DFT results

We ran HSE on molybdenum diffusing interstitially in zinc-blende gallium arsenide (F$\bar{4}$3m) (path: the lowest for long-range travel, charge 0) (remark: a change of spin could lower the barrier; the same calculation in r2SCAN missed its lab check) and found that its volume of migration, defined as +∂E$_{m}$/∂p is 19.6 Å^3, its strain derivative of the migration barrier for biaxial strain in the (001) plane (tensile positive), minimum over orientations is -118 meV/%, its biaxial strain sensitivity of the activation energy for migration, (001) plane, tension positive, signed maximum over orientations is -67 meV/%, its min. dE_m/dε over orientations (uniaxial stress ∥ [110], tensile ε > 0) is -73 meV/% and its max. dE_m/dε over orientations (uniaxial stress ∥ [110], tensile ε > 0) is -7 meV/%.